DFT results

With r2SCAN on HSE06 geometries, we obtain for a gold dopant on a zirconium site in monoclinic ZrO₂ (charge -2, spin 1/2, about C1 symmetry, nucleus: Zr with 7 O at 2.00 to 2.28 Å, 3.67 Å from the atom with the most spin) (remark: hardly checked against measurements for such a metal; the isotropic part is numerically unsure by about 3 MHz; the isotropic part lacks core polarization; in a test radical the isotropic part was over 25% off the all-electron value) an isotropic hyperfine parameter a for zirconium-91 of -5.98 MHz.